Simulation summary

- Al₃TiN₄ (No. 139): TPSS density of states within about 0.4 eV of the Fermi level 0.268 states/eV per atom
- Zr₂CuNaF₁₁ (No. 2), V(F)⁰ center (site 1 of 6), 30-atom supercell, elemental reference states: SevenNet-l3i5 (machine-learned potential) formation energy 3.11 eV
- AgPtY (No. 11): r²SCAN density of states within about 0.4 eV of the Fermi level 0.437 states/eV per atom
- Pt₂Fe₃, (001) slab, ~9 Å slab cut parallel to {100} of the cubic parent structure, with Mn occupying the outermost Fe sites: GGA-PBEsol magnetic moment 2.31 μB per atom
- Pt₄Ta (No. 87): EAM (force field) volume 15.7 Å³ per atom
- Ir₂Ti (No. 12): GGA-PBEsol density of states within about 0.4 eV of the Fermi level 0.609 states/eV per atom
- rock-salt YSe(001) surface (No. 225), 14.2 Å thick film: WC surface energy 0.50 J/m²
- NiRh₂Mg(100) surface (No. 119), 5.6 Å thick film: r2SCAN+rVV10 surface energy 2.26 J/m²
- InZn₂Sc₃ (No. 123): PET-OMat-S (machine-learned potential) shear modulus (Hill average) 37.62 GPa, Young's modulus (Hill average) 95.93 GPa, elastic constant C11 96.06 GPa, elastic constant C12 55.50 GPa, elastic constant C13 61.60 GPa, elastic constant C33 90.16 GPa
- Ir₄La₂GeAs₃ (No. 115), Ge(As)⁰ center (5-fold site), supercell of 30 atoms: HSE density of states within about 0.4 eV of the Fermi level 0.359 states/eV per atom
- BiMgS₂Br(100) surface (No. 12), 12.6 Å thick film: rMS-RPBEl electron affinity 3.75 eV
- Sn₂Au₂Sr₃ (No. 12), Au(Sn)⁰ center, 28-atom supercell, elemental reference states: GGA-PBEsol formation energy 0.19 eV
- FrHO (No. 36): r²SCAN computed band gap 3.64 eV
- Al₆NiCuTi₄ (No. 164): LDA magnetic moment 0.00 μB per atom
- CrNb₄N₅(001) surface (No. 87), 4.3 Å thick film: r2SCAN+rVV10 magnetic moment 0.32 μB per atom
- NbTlNa₂O₄ (No. 121): r²SCAN median energy of the optical transitions 7.436 eV